DFT results

compound; space group; case; experiment; theory; remark; result
indium aluminum nitride (InAl2N3); P3m1, #156; uniaxial strain ε = +2% along [11-20]; -; DFT-PBE; -; "strain energy per atom 3.335 meV per atom; axial stress under uniaxial loading (tensile positive) 4.279 GPa"
sodium vanadium oxide (Na3VO4); I-42m, #121; using the Ag3VO4 cell parameters; -; DFT-r2SCAN; doubtful; harmonic mean of the directional hole effective masses 5.596 m₀
intermetallic LuCu6Al6; Immm, #71; -; -; DFT-PBE; -; volume 14.6 Å^3/atom
Pb2OS; R-3m, #166; -; -; WC; -; "C33 116.1 GPa; C44 53.87 GPa; Poisson's ratio (Hill) 0.315; polycrystalline longitudinal elastic wave velocity vl 3.762 km s⁻¹; polycrystalline shear wave velocity 1.956 km s⁻¹; Debye temperature from elastic wave velocities 235.0 K"
CsO3Cl; P21/m, #11; -; CsO3Cl (hexagonal, R3m): density 3.57 g/cm³ (298 K); DFT-PBEsol; -; "crystallographic density Dx 3.259 g/cm³; nearest-neighbor distance averaged over all atoms 1.823 Å; lattice parameter a 5.174 Å; unit-cell edge length b 5.972 Å; length of lattice vector c 7.527 Å; ∠(a, c) of the conventional cell 108.5 deg"
ordered ZnS0.5Se0.5; P63mc, #186; (0001) biaxial strain, ε = +2%; -; Stillinger-Weber (force field); -; "strain energy per atom 6.892 meV per atom; average in-plane stress (σxx + σyy)/2 (tensile > 0) 2.565 GPa"
BeZnSeTe; P3m1, #156; -; -; DFT-PBEsol; -; minimum optical phonon frequency ω_min at the Γ point (imaginary modes negative) 61.69 cm-1
TiMo3Se4Te4; P3m1, #156; -; -; DFT (LDA); -; average DOS within approximately ±0.4 eV of the Fermi level 0.321 states/eV per atom